At the DFT-r2SCAN level, the (1 1 0) facet of Rb2PtH6 (space group Fm-3m, no. 225) (8.9 Å film) shows an ionisation energy of 5.78 eV.

According to DFT-r2SCAN, the (100) surface of Ag2InGaSe2Te2 (space group C2) (6.2 Å film) (remark: doubtful: the cells may differ in a second way, such as a distortion that only some of them made, so their differences needn't come from the stated change) has an ionisation energy of 5.51 eV.

According to DFT-PBEsol, the (1 0 0) facet of NaO (sodium peroxide) (space group Immm, no. 71) (12.5 Å film) has an ionisation energy of 3.08 eV.

According to DFT-PBEsol, the (1 0 0) facet of orthorhombic perovskite yttrium indium oxide (5.8 Å film) has an ionisation energy of 5.67 eV.

At the DFT (LDA) level, the (11-20) facet of Mg2CdHgSe4 (space group P3m1, no. 156) (6.4 Å film) shows an ionisation energy of 6.02 eV.

According to MS-PBEl, the (0 1 0) facet of In3Al2PSb4 (space group Cm, no. 8) (8.8 Å film) has an ionisation energy of 4.81 eV.

At the SCAN level, the (11-20) facet of HgPbO3 (space group R-3, no. 148) (5.8 Å film) shows an ionisation energy of 7.14 eV.

According to DFT-r2SCAN, the (1 1 0) facet of ordered BaSe0.5Te0.5 (space group P4/mmm, no. 123) (6.8 Å film) has an ionisation energy of 4.53 eV.

According to vdW-DF3-opt2, the (1 0 0) facet of KBa2BiO5 (space group Immm, no. 71) (8.6 Å film) has an ionisation energy of 4.26 eV.

According to DFT-HSE06, the (11-20) facet of MgHg2ZnTe4 (space group R3m, no. 160) (11.3 Å film) has an ionisation energy of 5.56 eV.

At the DFT-r2SCAN level, the (1 0 0) facet of ordered Sn0.25Si0.75 (space group Pmmn, no. 59) (8.1 Å film, hydrogen-capped) shows an ionisation energy of 4.87 eV.

At the mBEEF level, the (11-20) facet of Ga3AlAs3Sb (space group R3m, no. 160) (10.2 Å film) shows an ionisation energy of 5.22 eV.

According to r²SCAN+D3(BJ)+SOC, the (100) surface of perovskite SrHfS3 (space group Pnma) (10.6 Å film) has an ionisation energy of 6.29 eV.

At the DFT-PBEsol level, a (010) film of BaMgF4 (about 7 Å thick, with Cl for the outermost F) shows an ionisation energy of 6.08 eV.

At the rev-vdW-DF2 level, the (0 1 0) facet of BaScAuTe3 (space group P2_1/m, no. 11) (13.0 Å film) shows an ionisation energy of 4.72 eV.

At the DFT-r2SCAN level, the (10-11) facet of Ca3N2 (calcium nitride) (space group P-3m1, no. 164) (14.8 Å film) shows an ionisation energy of 2.49 eV.